DFT results

According to r2SCAN+rVV10, La4O4Se3 [Imm2, No. 44] (no spin) has a mass density of 6.15 g/cm3 and a cohesive energy (E_coh) of 6.46 eV atom⁻¹. When La4O4Se3 (Amm2) is measured, the density is 6.19 g/cm³ (single crystal, directly measured density).

According to r2SCAN, Cs2TlBiBr6 [Fm-3m, No. 225] has an E_f of -1.38 eV atom⁻¹.

According to r2SCAN, K2Cd(N3)4 [C2] has an atomic volume of 18.8 Å³/atom.

According to r2SCAN+rVV10, K2PtBi2 [P4/mbm, No. 127] has a net spin moment of 0.00 μB per atom.

According to r2SCAN, Mg3PoS2 [Cmc21, No. 36] has an E_f of -1.33 eV atom⁻¹.

At the r2SCAN level, LiIrTe2 [R-3m, No. 166] shows a mass density of 8.07 g/cm3 and a decomposition energy ΔEd (compound minus competing phases) of 134 meV/atom.

According to r2SCAN+rVV10, LiAuI3Br [Pc, No. 7] has a net spin moment of 0.00 μB per atom.

According to HSEsol, Cd3In2S6 [R3] has an atomic volume of 25.5 Å³/atom.

At the r2SCAN level, LiEuH3 [Pm-3m] shows a maximum magnetic moment on an individual atom of 6.76 Bohr magnetons, a saturation magnetization of 1.58 T and an energy change from FM to the most stable non-FM ordering of 26 meV per magnetic atom.

At the PBE level, CoMoTeO6 [P21212, No. 18] shows a net spin moment of 0.00 μB per atom.

At the r2SCAN level, Na2BeSi [Cmcm] shows a net spin moment of 0.00 μB per atom.

According to r2SCAN, Ca4Pd2Pt3Au3 [C2/m] has a net spin moment of 0.00 μB per atom.